{"compound": "β-Si3N4(0001) with mixed NH2 (6.0 per nm²) and NH (6.0 per nm²) termination", "system": "reaction N-SiH2(NHtBu)* + NH2 → N-SiH2(NH2)* + NHtBu (ligand's substitution by a radical; following N-H* + SiH2(NHtBu)2 → N-SiH2(NHtBu)* + tBuNH2; the grafted Si is bonded to one NH of the surface), lateral cell area of 1.50 nm²", "method": "HSE06-D3(BJ)//r2SCAN+rVV10", "remark": "not checked against measurements; a barrierless path may exist", "activation barrier (from the start of the path) [eV]": 0.08, "transition-state energy (relative to the separated reactants) [eV]": -0.15, "reverse barrier (from the adsorbed products) [eV]": 0.47, "overall barrier (largest rise from any state to a later one, desorption included) [eV]": 0.38}
{"compound": "α-cristobalite SiO2(101) at 4.9 Si-CH3 groups/nm²", "system": "etch step (*O)3Si(CH3) + HF(g) + NH3(g) → (*O)2SiF(CH3) + *OH + NH3(g) (HF breaking the Si-O back bond, with NH3 as the proton's relay), 1.63 nm² slab model", "method": "HSE06-D3(BJ)//r2SCAN+rVV10 with a ωB97M-V cluster correction", "remark": "r2SCAN+rVV10 missed its lab check on barriers; the saddle may be that of another motion", "activation barrier (from the adsorbed state) [eV]": 1.18, "transition-state energy (relative to the separated reactants) [eV]": 0.28, "reverse barrier (from the adsorbed products) [eV]": 0.37, "overall barrier (largest rise from any state to a later one, desorption included) [eV]": 1.18}
{"compound": "(111)-oriented germanium in which every top surface atom carries one H atom", "system": "etch step (*Ge)3GeH + I(g) → (*Ge)3Ge• + HI(g) (I• taking H), 1.25 nm² slab model", "method": "HSE06-D3(BJ)//r2SCAN+rVV10", "remark": "this method missed its lab check on barriers; a barrierless path may exist; a lower path may exist; its electronic state is in doubt; no saddle was found; semilocal DFT tends to lower or remove radicals' barriers", "activation barrier (from the adsorbed state) [eV]": 0.46}
{"compound": "otherwise H-terminated Si(001)-(2×1)", "system": "reaction PCl3(g) → PCl2* + Cl* (dissociative adsorption) at neighbouring atoms of two dimers in one row (bare Si and bare Si), lateral cell area of 2.36 nm²", "method": "ωB97M-V//r2SCAN+rVV10", "remark": "r2SCAN+rVV10 missed its lab check on barriers", "activation barrier (from the adsorbed state) [eV]": 0.09, "transition-state energy (relative to the separated reactants) [eV]": -1.14, "reverse barrier [eV]": 2.62}
{"compound": "fluorinated (-111) facet of m-HfO2 carrying 18.3 F per square nanometre", "system": "ligand transfer F* + SnCl4 → Cl* + SnFCl3, which hands Cl to a top Hf atom (originally bonded to 5 F and 3 O), A = 1.31 nm² per surface cell", "method": "RPBE//r2SCAN+rVV10", "remark": "r2SCAN+rVV10 missed its lab check on barriers; a higher saddle may lie on the way; a lower path may exist; the saddle may be that of another motion; the starting site has a lower form; the surface is metastable, as it has a lower form", "activation barrier (from the adsorbed state) [eV]": 1.11, "transition-state energy (relative to the separated reactants) [eV]": 1.50, "reverse barrier (from the adsorbed products) [eV]": 0.27}